First-principles data

rhombohedral Sc2NO [R-3m], zirconium at the scandium position, site fraction 1/26 / r2SCAN / length of lattice vector a 3.158 Å / cell parameter along the c axis 15.57 Å / average distance from the dopant site to its 6 nearest neighbors 2.277 Å / relative change in mean atomic volume 0.348 %
tetragonal Sr4PbS5 [I4/mmm] / HSE06 / length of lattice vector a 4.257 Å / cell parameter along the c axis 30.14 Å / mass density 4.366 g/cm3 / avg. NN distance rNN 3.002 Å / shortest interatomic distance 2.985 Å
rhombohedral Mg3Y2Cu [R-3m], cobalt at the copper position, site fraction 1/4 / r2SCAN / length of lattice vector a 5.829 Å / cell parameter along the c axis 14.13 Å / average distance from the dopant site to its 6 nearest neighbors 2.871 Å / relative change in mean atomic volume -0.590 %
tetragonal BeCu2GeTe4 [I-4] / r2SCAN / length of lattice vector a 5.927 Å / cell parameter along the c axis 11.66 Å
monoclinic Rb2Po3 [Cc] / r2SCAN / length of lattice vector a 8.749 Å / lattice parameter b 11.91 Å / cell parameter along the c axis 8.553 Å
rhombohedral LiSc2NbO6 [R3], lead at the lithium position, site fraction 1/4 / HSE06 / length of lattice vector a 5.354 Å / cell parameter along the c axis 14.55 Å / average distance from the dopant site to its 3 nearest neighbors 2.322 Å / relative change in mean atomic volume 4.130 %
monoclinic KFeSe2 [C2/c], manganese at the iron position, site fraction 1/8 / r2SCAN / length of lattice vector a 7.413 Å / lattice parameter b 11.70 Å / cell parameter along the c axis 5.682 Å / average distance from the dopant site to its 4 nearest neighbors 2.377 Å / relative change in mean atomic volume 0.711 %
monoclinic CdZnIn4O8 [C2/m] / r2SCAN / length of lattice vector a 11.01 Å / lattice parameter b 6.446 Å / cell parameter along the c axis 6.335 Å
L12 TiPt3, scandium at the platinum position, with 3.7% scandium / r2SCAN / length of lattice vector a 3.933 Å / average distance from the dopant site to its 12 nearest neighbors 2.814 Å / relative change in mean atomic volume 0.913 %
monoclinic Ga2AlAsSb2 [Pm] / r2SCAN / length of lattice vector a 7.341 Å / lattice parameter b 4.238 Å / cell parameter along the c axis 10.37 Å
Mg2YSi2 [P2/m], As substituting for Si, 1 in 12 / r2SCAN / length of lattice vector a 4.183 Å / lattice parameter b 4.174 Å / cell parameter along the c axis 5.765 Å / avg. dopant–NN distance 2.341 Å / relative change in mean atomic volume 0.201 %
RuIrCu2Al8 [C222] / r2SCAN / length of lattice vector a 5.020 Å / lattice parameter b 8.426 Å / cell parameter along the c axis 8.558 Å
tetragonal RhCu2In [I-4m2] / r2SCAN / length of lattice vector a 3.927 Å / cell parameter along the c axis 7.375 Å / mass density 10.07 g/cm3 / avg. NN distance rNN 2.694 Å / shortest interatomic distance 2.694 Å
zircon-type lutetium vanadate [I41/amd] / PBEsol / length of lattice vector a 7.007 Å / cell parameter along the c axis 6.176 Å; vs expt.: a = 7.024, c = 6.229 Å (zircon-type, single crystal, 296 K, single-crystal X-ray diffraction)
tetragonal MgCu2GeTe4 [I-42m], palladium at the copper position, site fraction 1/8 / r2SCAN / length of lattice vector a 6.155 Å / cell parameter along the c axis 12.07 Å / average distance from the dopant site to its 4 nearest neighbors 2.628 Å / relative change in mean atomic volume 0.504 %
triclinic Cs2SnZn2Te4 [P-1] / PBEsol / length of lattice vector a 4.480 Å / lattice parameter b 8.677 Å / cell parameter along the c axis 8.780 Å
tetragonal CaMgLaAg [P4mm], cadmium at the magnesium position, site fraction 1/8 / r2SCAN / length of lattice vector a 3.812 Å / cell parameter along the c axis 7.873 Å / average distance from the dopant site to its 14 nearest neighbors 3.604 Å / relative change in mean atomic volume -0.574 %
SiP2O7 [P21/c] / r2SCAN / length of lattice vector a 4.307 Å / lattice parameter b 7.156 Å / cell parameter along the c axis 6.295 Å
triclinic disodium calcium diphosphate [P-1] / PBEsol / length of lattice vector a 5.405 Å / lattice parameter b 7.093 Å / cell parameter along the c axis 8.863 Å
olivine manganese(III) orthophosphate, titanium at the manganese position, with 25% titanium / r2SCAN (remark: not the ground state) / length of lattice vector a 9.794 Å / lattice parameter b 5.935 Å / cell parameter along the c axis 4.867 Å / average distance from the dopant site to its 4 nearest neighbors 1.943 Å / relative change in mean atomic volume 2.078 %
CuAlCl4 [I-4] / PBEsol / length of lattice vector a 5.473 Å / cell parameter along the c axis 9.873 Å
C11b Cr2Al [I4/mmm], Ga substituting for Al, 1 in 9 / r2SCAN / length of lattice vector a 2.931 Å / cell parameter along the c axis 8.615 Å / average distance from the dopant site to its 14 nearest neighbors 2.720 Å / relative change in mean atomic volume -0.111 %
monoclinic hafnium(IV) oxide [P21/c], tin at the hafnium position, site fraction 1/8 / r2SCAN / length of lattice vector a 5.118 Å / lattice parameter b 5.157 Å / cell parameter along the c axis 5.323 Å / average distance from the dopant site to its 7 nearest neighbors 2.151 Å / relative change in mean atomic volume 0.290 %
CuH [P63mc], Pt substituting for Cu, 1 in 18 / PBEsol / length of lattice vector a 2.857 Å / cell parameter along the c axis 4.471 Å / average distance from the dopant site to its 4 nearest neighbors 1.795 Å / relative change in mean atomic volume 1.392 %